1. tetragonal KNa$_2$NiO$_2$ (space group I4/mmm), V$_\text{Ni}^{×}$, 30-atom cell: DFT-PBEsol electronic DOS in a window of about ±0.4 eV centered on the Fermi energy 0.371 states/eV per atom, degree of spin polarisation around E$_F$ -98.50 %, net spin magnetic moment per cell 5 Bohr magnetons, largest on-site spin moment 0.858 Bohr magnetons
2. trigonal SrLaPd$_2$As$_2$ (space group P$\bar{3}$m1): DFT-HSE06 (remark: doubtful) electronic DOS in a window of about ±0.4 eV centered on the Fermi energy 0.224 states/eV per atom
3. trigonal TaNbN$_2$ (space group P$\bar{3}$m1), O$_\text{N}$ (next to 6 Ta), 16.7% O: rSCAN electronic DOS in a window of about ±0.4 eV centered on the Fermi energy 0.335 states/eV per atom
4. Y6AsPSb4 (space group Cmmm): DFT-r2SCAN electronic DOS in a window of about ±0.4 eV centered on the Fermi energy 0.102 states/eV per atom, Voigt–Reuss–Hill shear modulus 44.87 GPa, VRH-averaged elastic modulus E 110.6 GPa, ΔE$_{mix}$ vs. I4/mmm Y$_3$PSb$_2$ and I4/mmm Y$_3$AsSb$_2$ 0.758 meV atom⁻¹, isotropic Poisson ratio (VRH) 0.233, longitudinal wave velocity of the polycrystalline aggregate 4.800 km/s
5. YMn₂Ge₂ (space group I4/mmm, No. 139), neutral Ge vacancy, simulation box of 25 atoms: DFT-r2SCAN electronic DOS in a window of about ±0.4 eV centered on the Fermi energy 0.503 states/eV per atom, degree of spin polarisation around E$_F$ -31.52 %, net spin magnetic moment per cell 39.27 Bohr magnetons, largest on-site spin moment 3.989 Bohr magnetons
6. tetragonal Ni$_5$InP (space group P4/mmm), V$_\text{Ni}^{×}$ (12-fold site), 28-atom cell: DFT-PBEsol electronic DOS in a window of about ±0.4 eV centered on the Fermi energy 0.452 states/eV per atom
7. monoclinic La$_2$Pd$_6$BSn (space group C2/m): DFT-r2SCAN electronic DOS in a window of about ±0.4 eV centered on the Fermi energy 0.463 states/eV per atom
8. ZrTi4 (space group C2/m): r2SCAN+SOC electronic DOS in a window of about ±0.4 eV centered on the Fermi energy 1.454 states/eV per atom
9. cubic IrRhZnSi (space group F$\bar{4}$3m), Si$_\text{Ir}^{×}$, 64-atom cell: DFT (LDA) electronic DOS in a window of about ±0.4 eV centered on the Fermi energy 0.443 states/eV per atom
10. orthorhombic PtNi$_3$ (space group Cmmm), Ga$_\text{Pt}$, 1 in 8: DFT-PBEsol electronic DOS in a window of about ±0.4 eV centered on the Fermi energy 1.457 states/eV per atom, degree of spin polarisation around E$_F$ -50.56 %, net spin magnetic moment per cell 16.82 Bohr magnetons, largest on-site spin moment 0.730 Bohr magnetons
11. tetragonal Co$_3$CuAl$_4$ (space group P4/mmm): HSEsol electronic DOS in a window of about ±0.4 eV centered on the Fermi energy 0.230 states/eV per atom
12. cubic Co$_{11}$Si$_5$ (space group Pm$\bar{3}$m): DFT (LDA) electronic DOS in a window of about ±0.4 eV centered on the Fermi energy 1.211 states/eV per atom, degree of spin polarisation around E$_F$ -55.52 %, largest on-site spin moment 1.251 Bohr magnetons, MAE (positive for easy axis) 0.000 meV atom⁻¹, magnetocrystalline anisotropy energy density (positive for an easy axis) 0.000 MJ/m³, orbital part of the moment on the most strongly magnetic element 0.055 Bohr magnetons